* triclinic NiScV2O8 (space group P-1): r²SCAN+U theoretical density 3.83 g/cm³
* rhombohedral Ba3H4Cl (space group R3): r²SCAN+rVV10 theoretical density 4.08 g/cm³, cohesion energy 3.24 eV per atom, N(EF) 0.187 per eV per atom
* YMgZn (space group P-62m): r²SCAN theoretical density 4.37 g/cm³, energy above the lowest-energy combination of other phases -18 meV/atom, cohesion energy 2.75 eV per atom, N(EF) 0.71 per eV per atom
* orthorhombic LuMnB2 (space group Pnma): r²SCAN theoretical density 9.06 g/cm³, energy above the lowest-energy combination of other phases 51 meV/atom, N(EF) 0.28 per eV per atom
* orthorhombic La2VTe4 (space group Pbam): GGA-PBE theoretical density 6.14 g/cm³, energy above the lowest-energy combination of other phases 106 meV/atom, cohesion energy 4.49 eV per atom, N(EF) 0.20 per eV per atom
* tetragonal Ca2Bi (space group I4/mmm): r²SCAN theoretical density 4.84 g/cm³, energy above the lowest-energy combination of other phases -6 meV/atom, cohesion energy 3.08 eV per atom
* hexagonal Sc3Zr3C2S4 (space group P-6m2): r²SCAN theoretical density 4.78 g/cm³, cohesion energy 6.36 eV per atom, N(EF) 0.316 per eV per atom
* rhombohedral Cs3SbS3 (space group R3c): r²SCAN theoretical density 3.68 g/cm³, cohesion energy 3.08 eV per atom
* monoclinic Zn2(OH)4·5H2O (space group C2): r²SCAN+rVV10 theoretical density 2.42 g/cm³, energy above the lowest-energy combination of other phases 32 meV/atom, cohesion energy 3.60 eV per atom
* tetragonal TaMnPt2Sn2 (space group I-42d): GGA-PBE theoretical density 11.63 g/cm³, energy above the lowest-energy combination of other phases 71 meV/atom, cohesion energy 5.30 eV per atom, N(EF) 0.30 per eV per atom
* orthorhombic CeNiSn (space group Pnma): GGA-PBE theoretical density 8.18 g/cm³, energy above the lowest-energy combination of other phases 38 meV/atom, cohesion energy 4.69 eV per atom, N(EF) 1.07 per eV per atom
* monoclinic Cs2V4O11 (space group C2/m), non-spin-polarized: r²SCAN+U theoretical density 2.65 g/cm³